Simulation summary

crystal; space group; system; functional; remark; result
the gas-phase dissociation TeF6 → TeF5 + F; -; -; ωB97M-V//ωB97X-D3(BJ); not checked against measurements; BDE(0 K) 4.17 eV
one antimony atom incorporated on the cobalt sublattice of CoSi at 3.0 Å below the Co/Si-terminated (100) face; -; -; BEEF-vdW on rescaled rev-vdW-DF2 geometries; "the same calculation in rev-vdW-DF2 missed its lab check on pure metals; the clean slab may be magnetic; run without spin, though it may be magnetic; metastable, as a structure with a displaced host atom lies over 1 eV lower"; substitutional formation energy E_f (μ_Sb from gaseous SbH3 minus 3/2 H2, μ_Co from ferromagnetic solid Co) 3.34 eV
the reaction CH3CHCCCH2* → CH3CCCCH2* + H* on Ru/Si-terminated CsCl-type RuSi(110); -; -; RPBE//rev-vdW-DF2; not checked against measurements; reaction energy for separately adsorbed reactants and products 1.03 eV
gaseous VCp⁻; -; sextet, anion of: (cyclopentadienyl)vanadium; r²SCAN-D4//ωB97X-D3(BJ); a ground state's spin is unsure; change in electronic energy from sextet to quartet 0.32 eV
gaseous Cu(acac)(C2H4); -; name: (acetylacetonato)(ethylene)copper; ωB97X-D3(BJ); -; zero-point energy 4.559 eV
an O vacancy with added 2 F near the interface of amorphous Al2O3 on amorphous In3GaZn2O8; -; 5.2 Å into the amorphous Al2O3 from interface 1; r2SCAN meta-GGA; "one site in one model; a nearby site is lower; a lower state of another sort isn't counted; a lower structure may be missing; not checked against measurements"; "dissociation energy into 2 separate interstitial F atoms 4.8 Å into amorphous Al2O3 (positive if bound), Fermi level at the valence band maximum of amorphous In3GaZn2O8 2.53 eV; E_b (positive = bound) vs. 2 isolated interstitial F atoms 4.8 Å into a-Al2O3, E_F at midgap of a-In3GaZn2O8 2.53 eV; binding energy (positive if bound) relative to 2 separate atoms of interstitial F 4.8 Å into the amorphous Al2O3, Fermi level at the CBM of amorphous In3GaZn2O8 2.53 eV"
Al(CH3)2F* dissociation into Al(CH3)F* and CH3* on Rh(111); -; -; r²SCAN+rVV10//rev-vdW-DF2; "this method puts whole depositions too far uphill; the slab's lower magnetic state isn't used"; reaction energy for separately adsorbed reactants and products -0.19 eV
gas-phase dipolar dissociation e⁻ + Ni(CO)2(OH2) → Ni(CO)(OH2)⁻ + CO⁺ + e⁻; -; -; B2GP-PLYP-D3(BJ)//ωB97X-D3(BJ); not checked against measurements; thermochemical threshold E_th(0 K) 15.12 eV
WC; P-6m2; freestanding 2.98-nm-thick (0001)-oriented thin film, 21 atomic layers, W-terminated on both sides, T = 300 K, transport along [1-100]; RPBE on rescaled r²SCAN geometries; not checked against measurements; "ballistic conductance per unit width at E − E_F = -0.2 eV 15.6 G₀/nm; ballistic conductance per unit width at E − E_F = -0.1 eV 14.2 G₀/nm; ballistic conductance per unit width at E − E_F = +0.1 eV 10.4 G₀/nm; ballistic conductance per unit width at E − E_F = +0.2 eV 9.29 G₀/nm"
gaseous CBr3; -; name: tribromomethyl radical; ωB97X-D3(BJ); -; "Hirshfeld charge q(C) -0.09 e; per-atom Br Hirshfeld charge 0.03 e; integrated spin density on the C atom (Hirshfeld partitioning) 0.61; Hirshfeld spin population on each Br atom 0.13"
Si2ON2; Cmc2_1; S at the N position (S_N), using elemental reference phases for the atomic chemical potentials; r²SCAN with HSE06 band edges; "not converged with the cell's size; not checked against measurements"; "energy of defect formation with the Fermi level at the gap centre 3.78 eV; q minimizing the formation energy E_f(q) at E_F = E_g/2 above the VBM 1 e"
amorphous In-Ga-Zn-O (In:Ga:Zn = 4:2:3); -; O atom (bonded to 1 In, 2 Ga and 1 Zn at 1.86 to 2.42 Å), sample 3, generated by quenching, no defect introduced; r²SCAN with semicore states; "such values missed their lab check; a learned potential made the glass"; C_Q (e²qQ/h) of ¹⁷O -1.52 MHz
Si(100)-(2×1):F with F–Si–Si–F dimers; -; "surface F atom (bonded to Si, and to Zr of the adsorbate; level with the adsorbate-free surface's top heavy atom; one of 2 alike) beside reacted ZrCl4 (split into Cl3FZr (with F from the slab, on F) and Cl (on Si)), surface coverage 0.85 nm⁻²"; r²SCAN+rVV10; other products may be lower; "length of the F–Si bond 1.63 Å; d(F–Zr_ads) 2.63 Å"
isolated AlN(0001) slab of 10 cation planes built from the P6_3mc wurtzite phase; -; adsorption of OH⁻ at the positive polar face and H⁺ at the opposite face, each at an areal density of 3 per 33 Å², 2×2 cell; r²SCAN on r²SCAN+rVV10 geometries; not checked against measurements; "surface energy (mean of both faces, relative to the crystal and free H2O at 0 K) -0.13 J m-2; 0 K formation energy E_form relative to wurtzite bulk (P63mc) and H2O(g) -13.3 meV per cation; ΔE_rxn per pair of charges added to the faces (clean-slab reference, H2O consumed, exothermic if negative) -5.693 eV"
InGaZnO4; P2/m; S migration by the interstitial mechanism, with its cations ordered, path: the lowest for long-range travel along one line, charge 0; DFT (PBEsol); "a rival form or path lies close; not checked against measurements"; "activation volume for migration (positive when the barrier increases with pressure) 1.1 Å³; ∂E_m/∂ε_biax in the (001) plane, tensile strain positive 57 meV/%; slope of the hopping barrier versus tensile strain for uniaxial loading along [100] 132 meV/%"
a-Al2O3 with an OH site density of 7.2 sites/nm²; -; "reaction [CH3O3S]* + Mo(CO)6 → [CH3O3S]Mo(CO)5* + CO at a full inhibitor layer of methanesulfonic acid (bound by MeSO3H + OH* → CH3SO3* + H2O; 3.6 per nm²), less one molecule per cell,, 1.11 nm² surface unit cell, gas-phase pressure of 10 Pa"; transition-state theory on HSE06-D3(BJ)//r²SCAN+rVV10; "not checked against measurements; one patch of a glass that a learned potential made; the slab has a lower form; with estimated vibrations"; "Arrhenius E_a of the reaction from the adsorbed state at 250 °C 1.43 eV; log10 of the first-order rate constant for reaction of the adsorbed species, in s⁻¹, at 250 °C -0.9; log10 of the back-reaction rate constant in s⁻¹ at 250 °C 7.9; log10 γ (γ = reaction probability per collision) at 250 °C -11.1"